Simulation summary

When β-Li3TaO4 in C2/c (T = 300 K) is calculated with DFT (r2SCAN), the median MFP of heat-carrying phonons is 28 nm, the median group velocity of heat-carrying phonons is 3.3 km s⁻¹ and the median relaxation time τ of the heat carriers is 8.0 ps.
When orthorhombic SiP (T = 600 K) is calculated with r2SCAN+rVV10, the median MFP of heat-carrying phonons is 92 nm, the median group velocity of heat-carrying phonons is 3.6 km s⁻¹ and the median relaxation time τ of the heat carriers is 18 ps.
We ran DFT (r2SCAN) on L12 Mn3Ge (T = 300 K) and found that its median MFP of heat-carrying phonons is 15 nm, its median group velocity of heat-carrying phonons is 2.4 km s⁻¹ and its median relaxation time τ of the heat carriers is 6.0 ps.
When cubic BiIrSe in P213 (T = 600 K) is calculated with DFT (r2SCAN), the median MFP of heat-carrying phonons is 60 nm, the median group velocity of heat-carrying phonons is 2.2 km s⁻¹ and the median relaxation time τ of the heat carriers is 26 ps.
We ran r2SCAN+U on monoclinic ScV2O6 in Cm (T = 300 K) and found that its median MFP of heat-carrying phonons is 6.7 nm, its median group velocity of heat-carrying phonons is 3.3 km s⁻¹ and its median relaxation time τ of the heat carriers is 1.9 ps.
When LiCrP2O7 in P21 (at 300 K) is calculated with r2SCAN+U, the median MFP of heat-carrying phonons is 76 nm, the median group velocity of heat-carrying phonons is 3.8 km s⁻¹ and the median relaxation time τ of the heat carriers is 15 ps.
We ran r2SCAN+U on monoclinic NbV3O8 in Cm (T = 600 K) and found that its median MFP of heat-carrying phonons is 14 nm, its median group velocity of heat-carrying phonons is 3.5 km s⁻¹ and its median relaxation time τ of the heat carriers is 3.6 ps.
We ran r2SCAN+rVV10 on monoclinic Ba2SrGa2As4 in C2/m (T = 600 K) and found that its median MFP of heat-carrying phonons is 9.9 nm, its median group velocity of heat-carrying phonons is 1.9 km s⁻¹ and its median relaxation time τ of the heat carriers is 4.8 ps.
When hexagonal Sm3MnAlS7 in P63 (T = 600 K) is calculated with DFT (r2SCAN), the median MFP of heat-carrying phonons is 23 nm, the median group velocity of heat-carrying phonons is 2.5 km s⁻¹ and the median relaxation time τ of the heat carriers is 7.1 ps.
We ran r2SCAN+rVV10 on orthorhombic LiSrBi in Pnma (T = 600 K) and found that its median MFP of heat-carrying phonons is 12 nm, its median group velocity of heat-carrying phonons is 1.7 km s⁻¹ and its median relaxation time τ of the heat carriers is 7.4 ps.
We ran DFT (r2SCAN) on Zr2O(AsO4)2 in Cmce (at 600 K) and found that its median MFP of heat-carrying phonons is 2.5 nm, its median group velocity of heat-carrying phonons is 2.8 km s⁻¹ and its median relaxation time τ of the heat carriers is 0.89 ps.
When tetragonal ordered Cd0.75Zn0.25Te in I-42m (T = 300 K) is calculated with r2SCAN+rVV10, the median MFP of heat-carrying phonons is 120 nm, the median group velocity of heat-carrying phonons is 1.7 km s⁻¹ and the median relaxation time τ of the heat carriers is 86 ps.
We ran r2SCAN+rVV10 on rhombohedral YOCl (T = 300 K) and found that its median MFP of heat-carrying phonons is 48 nm, its median group velocity of heat-carrying phonons is 3.0 km s⁻¹ and its median relaxation time τ of the heat carriers is 14 ps.
We ran r2SCAN+U on triclinic MgFeSn2O6 in P1 (T = 300 K) and found that its median MFP of heat-carrying phonons is 75 nm, its median group velocity of heat-carrying phonons is 3.4 km s⁻¹ and its median relaxation time τ of the heat carriers is 17 ps.
When hexagonal Ti5Sn3 in P63/mcm (T = 600 K) is calculated with DFT (r2SCAN), the median MFP of heat-carrying phonons is 10 nm, the median group velocity of heat-carrying phonons is 2.2 km s⁻¹ and the median relaxation time τ of the heat carriers is 4.5 ps.
When monoclinic MgMnO(PO4) in Cc (T = 600 K) is calculated with r2SCAN+U, the median MFP of heat-carrying phonons is 5.2 nm, the median group velocity of heat-carrying phonons is 3.4 km s⁻¹ and the median relaxation time τ of the heat carriers is 1.4 ps.
When monoclinic Ba2Zn2As2O in C2/m (T = 300 K) is calculated with DFT (r2SCAN), the median MFP of heat-carrying phonons is 23 nm, the median group velocity of heat-carrying phonons is 2.1 km s⁻¹ and the median relaxation time τ of the heat carriers is 9.6 ps.
When orthorhombic Hg2BeTe3 in Cmc21 (T = 300 K) is calculated with r2SCAN+rVV10, the median MFP of heat-carrying phonons is 59 nm, the median group velocity of heat-carrying phonons is 1.4 km s⁻¹ and the median relaxation time τ of the heat carriers is 44 ps.
When Ba6SeS5 in C2/m (at 600 K) is calculated with r2SCAN+rVV10, the median MFP of heat-carrying phonons is 39 nm, the median group velocity of heat-carrying phonons is 2.0 km s⁻¹ and the median relaxation time τ of the heat carriers is 17 ps.
We ran DFT (r2SCAN) on La2PtO4 in Cmce (at 600 K) and found that its median MFP of heat-carrying phonons is 8.1 nm, its median group velocity of heat-carrying phonons is 2.6 km s⁻¹ and its median relaxation time τ of the heat carriers is 3.3 ps.
When monoclinic NdYb3S6 in P21/m (T = 300 K) is calculated with r2SCAN+rVV10, the median MFP of heat-carrying phonons is 35 nm, the median group velocity of heat-carrying phonons is 1.9 km s⁻¹ and the median relaxation time τ of the heat carriers is 18 ps.
When monoclinic Gd3Y13O24 in C2 (T = 600 K) is calculated with DFT (r2SCAN), the median MFP of heat-carrying phonons is 61 nm, the median group velocity of heat-carrying phonons is 3.2 km s⁻¹ and the median relaxation time τ of the heat carriers is 14 ps.
When olivine-type CaYGaO4 (T = 300 K) is calculated with DFT (r2SCAN), the median MFP of heat-carrying phonons is 73 nm, the median group velocity of heat-carrying phonons is 3.4 km s⁻¹ and the median relaxation time τ of the heat carriers is 18 ps.
We ran DFT (r2SCAN) on LiNdTi2O6 in Pmc21 (at 600 K) and found that its median MFP of heat-carrying phonons is 16 nm, its median group velocity of heat-carrying phonons is 3.6 km s⁻¹ and its median relaxation time τ of the heat carriers is 3.5 ps.
When D022 TiAl3 (T = 600 K) is calculated with DFT (r2SCAN), the median MFP of heat-carrying phonons is 15 nm, the median group velocity of heat-carrying phonons is 3.8 km s⁻¹ and the median relaxation time τ of the heat carriers is 4.0 ps.
When trigonal Cu2Al3 in P-3m1 (T = 300 K) is calculated with DFT (r2SCAN), the median MFP of heat-carrying phonons is 26 nm, the median group velocity of heat-carrying phonons is 3.5 km s⁻¹ and the median relaxation time τ of the heat carriers is 6.7 ps.
We ran r2SCAN+U on BaCo2(AsO4)2 in R-3 (at 600 K) and found that its median MFP of heat-carrying phonons is 5.9 nm, its median group velocity of heat-carrying phonons is 2.4 km s⁻¹ and its median relaxation time τ of the heat carriers is 2.3 ps.
When rhombohedral CdAl4P4Se in R3m (T = 600 K) is calculated with DFT (r2SCAN), the median MFP of heat-carrying phonons is 19 nm, the median group velocity of heat-carrying phonons is 3.1 km s⁻¹ and the median relaxation time τ of the heat carriers is 6.0 ps.
We ran DFT (r2SCAN) on monoclinic BaPd2S4 in P21/m (T = 600 K) and found that its median MFP of heat-carrying phonons is 13 nm, its median group velocity of heat-carrying phonons is 2.0 km s⁻¹ and its median relaxation time τ of the heat carriers is 6.2 ps.
We ran r2SCAN+rVV10 on Ba2GeSe2S2 in P21/m (at 300 K) and found that its median MFP of heat-carrying phonons is 20 nm, its median group velocity of heat-carrying phonons is 1.8 km s⁻¹ and its median relaxation time τ of the heat carriers is 9.8 ps.
We ran DFT (r2SCAN) on D019 Mn3Ga in P63/mmc (at 300 K) and found that its median MFP of heat-carrying phonons is 14 nm, its median group velocity of heat-carrying phonons is 1.9 km s⁻¹ and its median relaxation time τ of the heat carriers is 7.4 ps.
We ran DFT (r2SCAN) on tetragonal BaCa4Co2N4 in P4/ncc (T = 600 K) and found that its median MFP of heat-carrying phonons is 15 nm, its median group velocity of heat-carrying phonons is 2.7 km s⁻¹ and its median relaxation time τ of the heat carriers is 6.5 ps.